DFT results

DFT (PBEsol) gives the (11-20) surface of NaScS2 in R-3m (3.7 Å film) a computed direct band gap of 2.869 eV.